DD-r2SCAN gives Zr on Ga's site in zinc-blende GaAs [F-43m] (in its lowest form at each charge) a lowest principal value of the force dipole tensor at defect charge q = 0 (positive when it dilates the crystal) of 5.9 eV, an intermediate eigenvalue of the elastic dipole tensor in charge state 0 (positive for lattice expansion) of 5.9 eV and a largest principal value of the elastic dipole tensor in charge state 0 (positive for lattice expansion) of 8.2 eV.
HSEsol predicts that substitutional F on the O site next to substitutional Zn on the Al site in alpha-aluminum oxide [#167] (global-minimum configuration found for each charge state) (remark: not checked against measurements) has a lowest principal value of the force dipole tensor at defect charge q = 0 (positive when it dilates the crystal) of 6.9 eV, an intermediate eigenvalue of the elastic dipole tensor in charge state 0 (positive for lattice expansion) of 9.7 eV and a largest principal value of the elastic dipole tensor in charge state 0 (positive for lattice expansion) of 11.4 eV.
DD-r2SCAN gives substitutional Mg on the Si site next to an interstitial K atom in α-quartz silica [#154] (global-minimum configuration found for each charge state) (remark: depends on the cell's size; not checked against measurements) a P$_{min}$ (q = -1, E$_{F}$ at VBM), lowest principal value of the elastic dipole tensor P$_{ij}$ (P > 0 for expansion) of 3.8 eV, an intermediate principal component of the defect elastic dipole in charge state -1, Fermi energy at the valence-band maximum, positive for a defect that expands the host of 12.3 eV and a largest eigenvalue of the defect force-dipole tensor at charge -1, with the Fermi level at the valence band edge (positive when the defect expands the lattice) of 22.0 eV.
DFT-HSE06 gives substitutional As on the P site next to a missing P atom in zinc-blende indium phosphide [#216] (in the energetically most favorable arrangement on its migration route) (remark: a rival form or path lies close; the same calculation in r2SCAN missed its lab check) a P$_{min}$ (q = -1, E$_{F}$ at VBM), lowest principal value of the elastic dipole tensor P$_{ij}$ (P > 0 for expansion) of -12.4 eV, an intermediate principal component of the defect elastic dipole in charge state -1, Fermi energy at the valence-band maximum, positive for a defect that expands the host of -12.4 eV and a largest eigenvalue of the defect force-dipole tensor at charge -1, with the Fermi level at the valence band edge (positive when the defect expands the lattice) of -0.7 eV.
DFT-r2SCAN gives substitutional Zr on the Ga site next to the O self-interstitial in monoclinic gallium(III) oxide (global-minimum configuration found for each charge state) (remark: not checked against measurements) a P$_{min}$ (q = -1, E$_{F}$ at VBM), lowest principal value of the elastic dipole tensor P$_{ij}$ (P > 0 for expansion) of 18.0 eV, an intermediate principal component of the defect elastic dipole in charge state -1, Fermi energy at the valence-band maximum, positive for a defect that expands the host of 23.7 eV and a largest eigenvalue of the defect force-dipole tensor at charge -1, with the Fermi level at the valence band edge (positive when the defect expands the lattice) of 24.4 eV.
DFT-HSE06 predicts that substitutional B on the Si site next to a missing O atom in sinoite (disilicon dinitride oxide) (global-minimum configuration found for each charge state) (remark: not checked against measurements) has a P$_{min}$ (q = +1, E$_{F}$ at VBM), lowest principal value of the elastic dipole tensor P$_{ij}$ (P > 0 for expansion) of -6.3 eV, an intermediate principal component of the defect elastic dipole in charge state +1, Fermi energy at the valence-band maximum, positive for a defect that expands the host of -3.2 eV and a largest eigenvalue of the defect force-dipole tensor at charge +1, with the Fermi level at the valence band edge (positive when the defect expands the lattice) of -0.3 eV.
DD-r2SCAN gives substitutional Si on the La site next to substitutional Y on the La site in hexagonal lanthana (global-minimum configuration found for each charge state) (remark: not checked against measurements) a P$_{min}$ (q = +1, E$_{F}$ at VBM), lowest principal value of the elastic dipole tensor P$_{ij}$ (P > 0 for expansion) of -20.3 eV, an intermediate principal component of the defect elastic dipole in charge state +1, Fermi energy at the valence-band maximum, positive for a defect that expands the host of -18.2 eV and a largest eigenvalue of the defect force-dipole tensor at charge +1, with the Fermi level at the valence band edge (positive when the defect expands the lattice) of 1.6 eV.
DFT-PBEsol predicts that an interstitial Pd atom in β-silicon carbide (in the energetically most favorable arrangement on its migration route) (remark: not checked against measurements) has a P$_{min}$ (q = +1, E$_{F}$ at VBM), lowest principal value of the elastic dipole tensor P$_{ij}$ (P > 0 for expansion) of 19.4 eV, an intermediate principal component of the defect elastic dipole in charge state +1, Fermi energy at the valence-band maximum, positive for a defect that expands the host of 22.8 eV and a largest eigenvalue of the defect force-dipole tensor at charge +1, with the Fermi level at the valence band edge (positive when the defect expands the lattice) of 34.1 eV.